Crystal & System & Functional & Remark & Infrared intensity (per cell, field normal to the surface) [km/mol] \\
\hline
hydroxylated α-Al2O3(0001) surface with 15.3 bridging OH groups per nm² & band of the C-O stretch of CO bonded to Ru (the lower in wavenumber of 2 such; one mode per cell) at the reacting site after the step Ru(dmbd)(CO)3 → Ru(dmbd)(CO)2* + CO (dmbd = 2,3-dimethylbutadiene), lateral cell size 1.4 nm² & DFT (PBEsol) & not checked against measurements; the product may have lower forms & 0.0 \\